crystal & space group & system & method & remark & result & expt. \\
\hline
titanium monocarbide (TiC) & P-6m2, #187 & on the lattice of WC & MACE-MPA-0 (machine-learned potential) & - & bulk modulus K 281 GPa & unstrained TiC (NaCl structure, Fm-3m): bulk modulus 242 GPa (from elastic constants) \\
Cs2PtSb2 & Cmcm & - & r2SCAN & - & bulk modulus K 16 GPa & - \\
rock-salt indium(III) phosphide & Fm-3m, #225 & - & r²SCAN+D3(BJ) & - & DOS near E$_F$ (about ±0.2 eV) 0.489 states/eV per atom; ⟨v$_F$⟩ 7.155 10⁵ m/s & - \\
CsKRhF6 & P3m1 & - & r2SCAN & - & maximum local spin moment 0.749 Bohr magnetons & - \\
alpha-hexacelsian (barium aluminum silicate) & - & - & HSE06 & - & computed lowest direct bandgap 6.901 eV & - \\
Pb$_3$SSe$_2$ & P-3m1, #164 & +1.5% biaxial strain in the (0001) plane & PBEsol & - & computed bandgap 0.0 eV & - \\
CsGeO$_6$Cl & P312, #149 & +1.6% uniaxial strain along [11-20], other dimensions held & PBEsol & - & effective mass of electrons 0.70 m_0 & - \\
LaScAl2O6 & P-3m1 & +1.5% uniaxial strain along [11-20] & optB88-vdW & - & cell volume per atom 12 Å3/atom & - \\
Ge$_2$Al$_2$S$_5$ & P-3m1, #164 & - & LDA & - & DOS near E$_F$ (about ±0.2 eV) 0.057 states/eV per atom & - \\
Mn$_2$PtNi$_9$ & P4/mmm, #123 & - & v2-sregTM & - & DOS near E$_F$ (about ±0.4 eV) 1.020 states/eV per atom; spin polarisation of the electronic states near the Fermi level -26.96 %; maximum local spin moment 3.352 Bohr magnetons & - \\
Ag2CuInS4 & I-42m & +1.6% biaxial strain in the (001) plane & r2SCAN & - & strain component in the direction normal to (001) -2.311 % & - \\
Ru$_3$Co$_5$ & Cmmm, #65 & - & LDA & - & DOS near E$_F$ (about ±0.2 eV) 1.655 states/eV per atom; spin polarisation of the electronic states near the Fermi level -1.00 %; maximum local spin moment 1.251 Bohr magnetons & - \\
Nb$_4$GaC$_2$As & P-6m2, #187 & at 3 GPa & LDA & - & DOS near E$_F$ (about ±0.2 eV) 0.346 states/eV per atom & - \\
VTe$_5$ & Cmcm, #63 & - & BEEF-vdW & - & cell volume per atom 34 Å3/atom & - \\
SrNiTeO$_6$ & P312, #149 & - & PBEsol & - & bulk modulus K 107 GPa & - \\
RuPN & P21/c & - & r2SCAN & doubtful & formation enthalpy -0.2 eV per atom & - \\
AgYF$_4$ & P4/mmm, #123 & - & LAK & - & onset of the high-absorption region (α ≥ 10/μm) 6.133 eV; reflectance (589 nm) 5.317 %; refractive index at 589 nm 1.599; extinction coefficient k at 589 nm 0.000; refractive index at 193 nm 1.801; extinction coefficient k at 193 nm 0.262 & - \\
MoPO5 & C2/c & at 8 GPa & r2SCAN & - & magnetization M 0.1 Bohr magnetons per atom & - \\
Lu$_2$YAlO$_6$ & R-3, #148 & - & r2SCAN & - & density ρ 7.578 g/cm3; mean nearest-neighbour (NN) spacing 2.016 Å; cell length a 5.619 Å; lattice parameter c 13.51 Å; ⟨d⟩ from the Lu site to its 6 NNs 2.274 Å & - \\
B$_5$PAs$_3$Sb & R3m, #160 & +0.5% biaxial strain in the (0001) plane & MACE-MPA-0 (machine-learned potential) & - & ΔE vs. the undeformed cell 0.627 meV per atom; ⟨σ$_∥$⟩ (tension positive) 1.423 GPa & - \\
In$_4$AlP$_4$Sb & Imm2, #44 & at 1 GPa & MGGAC & - & onset of the high-absorption region (α ≥ 10/μm) 2.996 eV; reflectance (589 nm) 27.49 %; refractive index at 589 nm 3.199; refractive index at 193 nm 1.535; extinction coefficient k at 193 nm 2.528 & - \\
NiCr$_2$TiO$_6$ & R3, #146 & - & HSE06 & - & formation enthalpy -2.4 eV per atom & - \\
Nb4N3 & R-3m & - & PET-MAD-S 1.6 (machine-learned potential) & without LO-TO splitting & top zone-centre optical mode 487 cm⁻¹ & - \\
NbCo$_3$Ni$_2$ & P4/mmm, #123 & - & WC & doubtful: it includes the strain energy of another functional's geometry & formation enthalpy 0.1 eV per atom & - \\
carbon ditelluride (CTe$_2$) & Cmce, #64 & - & rVV10 & without LO-TO splitting & top zone-centre optical mode 1032 cm⁻¹ & - \\
C$_{12}$H$_{10}$Cl$_2$HgN$_2$O$_4$ & P-1, #2 & at 1.5 GPa & rVV10 & doubtful & effective mass of electrons 3.42 m_0 & - \\
LaAlWO$_6$ & P312, #149 & - & PBEsol & - & effective mass of electrons 1.17 m_0 & - \\
2H-YCuO$_2$ & - & -1.2% biaxial strain in the (10-10) plane & r2SCAN & - & ΔE vs. the undeformed cell 3.949 meV per atom; ⟨σ$_∥$⟩ (tension positive) -3.287 GPa & - \\
Hf3Zr3PtSb2 & P-62m & - & LDA & - & DOS near E$_F$ (about ±0.2 eV) 0.647 states/eV per atom & - \\
NiCuAsO & P4/nmm & - & PET-OMAD-S (machine-learned potential) & - & shear modulus (VRH average) 12.61 GPa; VRH-averaged elastic modulus E 36.02 GPa; elastic stiffness constant C$_{11}$ 143.4 GPa; elastic stiffness constant C$_{12}$ 67.87 GPa; elastic stiffness constant C$_{13}$ 65.48 GPa; elastic stiffness constant C$_{33}$ 91.72 GPa & - \\
silicon monotelluride (SiTe) & Imma, #74 & on the lattice of SiSe & MVS & - & DOS near E$_F$ (about ±0.2 eV) 0.118 states/eV per atom & - \\
AuCu3-type PuAl$_3$ & - & +4.5% biaxial strain in the (001) plane & rVV10 & - & DOS near E$_F$ (about ±0.4 eV) 1.176 states/eV per atom; ΔE vs. the undeformed cell 35.21 meV per atom; ⟨σ$_∥$⟩ (tension positive) 5.703 GPa & - \\